At the r²SCAN+rVV10 level, C4H9ClO2S [P2_1/c, No. 14] shows an electron effective mass at 4° from the normal to the bc plane of 5.2 m_e, a m_e* along b of 5.3 m_e and an electron effective mass at 4° from the c axis of 8.4 m_e.
At the r²SCAN+U level, Li4NiMn3(PO4)4 [Pm, No. 6] shows a m_e* along b of 3.1 m_e.
According to r2SCAN, WO3 [Pm] has a m_e* along b of 2.8 m_e, an electron m* at 2° relative to [101] of 3.7 m_e and a [10−1]-direction electron mass of 39 m_e. Measurements on WO3 (P21/c) find an electron mass of 0.9 m_e (298 K, approximate value).
At the r²SCAN+U level, Sr2YNi2GaO7 [Ima2] shows an electron effective mass along a of 1.1 m_e, an electron effective mass along c of 1.1 m_e and a m_e* along b of 1.1 m_e.